Crystal, System, Theory, Remark, Apparent activation energy relative to the gas-phase reactant [eV]
surface reaction H2O_ads → OH_ads + H_ads on Mo(110) with 8.0 × 10¹⁴ cm⁻² of preadsorbed O, 1.12 nm² of surface per periodic cell, rev-vdW-DF2, "this method missed its lab check on clean surfaces' barriers; the barrier may be too high, as the path starts above the reactants' lowest state; any barrier to entering the layer is left out", -0.03
the reaction Al(CH3)2Cl* → Al(CH3)2* + Cl* on Al-terminated θ-CuAl2(001) precovered with 10.9 N per nm², 1.46 nm² cell, r²SCAN+rVV10//rev-vdW-DF2, the same calculation in rev-vdW-DF2 missed its lab check on clean surfaces' barriers; the surface itself rearranges; may include a further rebuilding of the surface; any barrier to entering the layer is left out, -1.48
surface reaction SiCl3N(C(CH3)(NCH(CH3)2))(CH(CH3)2)(ads) → SiCl2N(C(CH3)(NCH(CH3)2))(CH(CH3)2)(ads) + Cl(ads) on NiSi(111) with Ni/Si termination, -, optB88-vdW//rev-vdW-DF2, the same calculation in rev-vdW-DF2 missed its lab check, -0.63
the reaction RuCp2* → Ru(cyclo[CCHCHCHCH])(Cp)* + H* on Ru(0001) precovered with 5.0 O per nm², 1.59 nm² cell, RPBE//rev-vdW-DF2, any barrier to entering the layer is left out, 1.02
loss of the CH3CH(CH2)CH3 ligand from Al(CH3CH(CH2)CH3)I2* to form AlI2* and CH3CH(CH2)CH3* on the Al-terminated (110) surface of Al3Ti, -, optB88-vdW//rev-vdW-DF2, the same calculation in rev-vdW-DF2 missed its lab check, -1.71
Br loss from SiBr2* to give SiBr* and Br* on the Si-terminated (111) facet of C54-type TiSi2 already carrying 17.6 Si adatoms per nm², 1.36 nm² of surface per periodic cell, r²SCAN+rVV10//rev-vdW-DF2, "the same calculation in rev-vdW-DF2 missed its lab check on clean surfaces' barriers; the layer has a lower arrangement that the search missed; the barrier may be far too high, as the path may not begin at the reactant's lowest pose; the surface itself rearranges; the layer rearranges into a lower form than its reference; the search may have missed a lower arrangement of the layer", -2.73
"surface reaction AlClI2_ads → AlI2_ads + Cl_ads on NiAl(110), Al/Ni termination", -, rev-vdW-DF2, this method missed its lab check, -1.52
CH3CHCH2(ads) → CH2CHCH2(ads) + H(ads) on the Cu(111) surface, -, RPBE//rev-vdW-DF2, -, 1.59
the reaction O2* → 2 O* on Si-terminated tetragonal MoSi2(112) precovered with 12.1 O per nm², 1.24 nm² cell, r²SCAN+rVV10//rev-vdW-DF2, "the same calculation in rev-vdW-DF2 missed its lab check on clean surfaces' barriers; the layer has a lower arrangement that the search missed; the surface itself rearranges; the layer rearranges into a higher form than its reference, and a lower one may exist; may include a further rebuilding of the surface; the path may rise further; any barrier to entering the layer is left out; only an estimate, as no saddle converged", -2.26
surface reaction H2O_ads → OH_ads + H_ads on Ir(111) with 5.8 × 10¹⁴ cm⁻² of preadsorbed O, 1.03 nm² of surface per periodic cell, RPBE//rev-vdW-DF2, any barrier to entering the layer is left out, 0.84
surface reaction cyclo[CH(SiH3)CHCHCHCH]* → (C5H5)* + SiH3* over the Si-terminated (10-12) plane of TaSi2, -, optB88-vdW//rev-vdW-DF2, the same calculation in rev-vdW-DF2 missed its lab check, -0.69
reaction Rh(C2H4)2(Cp)* → Rh(cyclo[CCHCHCHCH])(C2H4)2* + H* on Rh(111) precovered with 10.2 O per nm², 1.57 nm² of surface per periodic cell, rev-vdW-DF2, this method missed its lab check on clean surfaces' barriers; any barrier to entering the layer is left out, -0.59